Simulation summary

formula	space group	theory	result
Mn<sub>7</sub>NiSn	P3m1	DFT (r2SCAN)	maximum on-site magnetic moment 3.84 μB; saturation magnetization 0.00 T; magnitude of the spin polarization at the Fermi level 0.0 %
Co<sub>2</sub>O<sub>5</sub>P	I4<sub>1</sub>/amd	DFT (r2SCAN)	maximum on-site magnetic moment 2.68 μB; saturation magnetization 0.00 T; magnitude of the spin polarization at the Fermi level 0.0 %; energetic preference for ferromagnetism over the lowest-lying alternative ordering -122 meV per magnetic atom
Mn<sub>4</sub>Ru<sub>2</sub>Te<sub>2</sub>Tl	P4/nmm	DFT (r2SCAN)	maximum on-site magnetic moment 3.97 μB; saturation magnetization 0.00 T; magnitude of the spin polarization at the Fermi level 0.0 %; energetic preference for ferromagnetism over the lowest-lying alternative ordering -156 meV per magnetic atom
Fe<sub>6</sub>MnN<sub>2</sub>Pt	I4/mmm	DFT (r2SCAN)	maximum on-site magnetic moment 3.12 μB; saturation magnetization 2.11 T; magnitude of the spin polarization at the Fermi level 65 %; energetic preference for ferromagnetism over the lowest-lying alternative ordering 20 meV per magnetic atom
Co<sub>2</sub>MnSe<sub>3</sub>	I-4m2	DFT (r2SCAN)	maximum on-site magnetic moment 4.19 μB; saturation magnetization 0.00 T; energetic preference for ferromagnetism over the lowest-lying alternative ordering -178 meV per magnetic atom
BrCSc<sub>2</sub>	R3m	DFT (r2SCAN)	maximum on-site magnetic moment 0.14 μB; saturation magnetization 0.09 T; magnitude of the spin polarization at the Fermi level 18 %; energetic preference for ferromagnetism over the lowest-lying alternative ordering 6.4 meV per magnetic atom
AsMn<sub>2</sub>P	Pmmn	DFT (r2SCAN)	maximum on-site magnetic moment 3.42 μB; saturation magnetization 0.00 T; magnitude of the spin polarization at the Fermi level 0.0 %; energetic preference for ferromagnetism over the lowest-lying alternative ordering -11 meV per magnetic atom
CoFLaO<sub>2</sub>	Pnma	DFT (r2SCAN)	maximum on-site magnetic moment 2.48 μB; saturation magnetization 0.00 T; energetic preference for ferromagnetism over the lowest-lying alternative ordering -93.5 meV per magnetic atom